DFT results

| formula | symmetry | theory | largest on-site spin moment [μ_B] |
|---|---|---|---|
| Cs3V2CrF12 | Amm2 | HSEsol | 2.374 |